DFT results

According to GGA-PBEsol, the (001) surface of gallium monoxide (GaO) (P41212, No. 92) (6.7 Å film) has a work function of 5.56 eV.
According to HSE12, a (110) film of Zr2MnRh (about 11 Å thick, with Ni for the outermost Mn) has a work function of 4.01 eV.
According to vdW-DF3-opt1, a (11-20) film of LaScP2 (about 12 Å thick (on the ordered crystal's own axes), with Y for the outermost La) has a work function of 4.15 eV.
At the GGA-PBEsol level, TiCoNiZn(110) surface (F-43m, No. 216) (8.1 Å film) shows a work function of 4.48 eV.
At the r²SCAN level, the (111) surface of Mg2Sc6O (Fm-3m) (5.2 Å film) shows a work function of 3.94 eV.
At the optPBE-vdW level, the (001) surface of CaNiGa2 (Cmcm) (10.3 Å film) shows a work function of 4.18 eV.
At the HSE03 level, the (11-20) surface of Y4CuZn2Ga (R-3m) (4.9 Å film) shows a work function of 3.34 eV.
At the r²SCAN level, Ta2RuNiSi2(11-20) surface (R3m, No. 160) (6.1 Å film) shows a work function of 4.41 eV.
At the r²SCAN+SOC level, MgAuZn2(100) surface (I-4m2, No. 119) (8.1 Å film) shows a work function of 4.11 eV.
At the HSE level, CrMnRuSb(110) surface (F-43m, No. 216) (6.5 Å film) shows a work function of 4.39 eV.
At the HSE level, ZrCoZn(10-10) surface (P-62m, No. 189) (5.9 Å film) shows a work function of 3.67 eV.
At the r²SCAN+SOC level, Sb3Te2(11-20) surface (R-3m, No. 166) (10.5 Å film) shows a work function of 4.76 eV.